Calculated properties

crystal & space group & method & shear modulus (Hill average) [GPa] & Young's modulus (Hill average) [GPa] & Poisson's ratio (Hill average) & longitudinal speed of sound in a polycrystal [km/s] & transverse speed of sound in a polycrystal [km/s] & elastic Debye temperature [K] \\
\hline
CaAgZn$_2$Al & Imm2 & MACE-MPA-0 (machine-learned potential) & 18.25 & 49.12 & 0.346 & 3.923 & 1.904 & 234.0 \\